{"compound": "bare (0001)-oriented cobalt surface", "system": "Cl atom (in AlCl2; bonded to Al) of the adsorbed product of the step AlCl3 → AlCl2* + Cl*, coverage 1.19 per nm²", "method": "r2SCAN ΔSCF on r2SCAN+rVV10 geometries", "remark": "not checked against measurements; the product may have lower forms", "BE(Cl 2p3/2) + Φ(adsorbate-free surface) − BE(Cl 2p3/2, Cl bonded to Al in AlCl3 gas) [eV]": -2.45, "Cl 2p3/2 BE shift, initial-state part (adsorbate-free surface WF added, reference: Cl bonded to Al in gas-phase AlCl3) [eV]": -0.34, "Cl 2p3/2 BE shift due to final-state effects, referenced to Cl bound to Al in AlCl3 vapor (WF of the adsorbate-free surface added to the BE) [eV]": -2.11}